First-principles data

At the r2SCAN+rVV10 level, neutral Va$_\text{Ge}$ in triclinic LiGeTe$_2$ [P$\bar{1}$, #2] shows a change in net spin moment caused by a single vacancy of 0.00 Bohr magnetons.